Ga7PAs2Sb4 (space group Cm), Si substituting for As (site 2 of 2), 1 in 6
functional: PBEsol
ΔE<sub>sub</sub>: 0.95 eV

TiCo2Ga (space group Fm-3m), Sc substituting for Ti, 1 in 8
functional: PBEsol
ΔE<sub>sub</sub>: 0.33 eV

Sc<sub>2</sub>Se<sub>3</sub>, Y<sub>Sc</sub> in a sheet, 1 out of 14
functional: TASK
E<sub>vac</sub> − E<sub>VBM</sub>: 6.93 eV

Mn3Co4Si (space group I4/mmm), As substituting for Si, 1 in 4
functional: PET-OMat-S (machine-learned potential)
ΔE<sub>sub</sub>: 1.04 eV